{"formula": "LiCu3S8", "sg": "C2/m", "xc": "r2SCAN, from the optical spectrum", "plasma frequency ωp of the free electrons [eV]": 4.27}
{"formula": "IrAlSi", "sg": "F-43m", "xc": "r2SCAN, from the optical spectrum", "plasma frequency ωp of the free electrons [eV]": 7.52}